We ran r2SCAN on an O atom (bonded to 3 Ga; 3.23 Å from the defect) at an O vacancy with one H 3.9 Å away (charge +1; as H on metal; the missing O was bonded to 3 Ga; the metals nearest to the vacant site are Ga at 1.8 Å, Ga at 2.1 Å, Ga at 2.4 Å, Ga at 2.9 Å and Ga at 3.2 Å) in amorphous gallium zinc oxide with an atomic Ga:Zn ratio of 5:1 (remark: not checked against measurements; a learned potential made the glass; without the cell's charged background, about 0.2 eV higher per unit of positive charge; with the core hole its sign may differ) and found that its initial-state chemical shift of the O 1s binding energy from its mean in the defect-free film is -0.18 eV and its initial-state chemical shift of the O 1s XPS binding energy from the same atom's defect-free value is -0.24 eV.